| compound | case | method | remark | valence band maximum below the vacuum level [eV] |
|---|---|---|---|---|
| SnSiS₂Se₂ | two-dimensional structure, in-plane εxx = εyy = +1.5% | r2SCAN+D3(BJ) | doubtful | 6.47 |
| ordered Sb₂Se₁.₅Te₁.₅ | two-dimensional structure | r²SCAN | doubtful | 5.07 |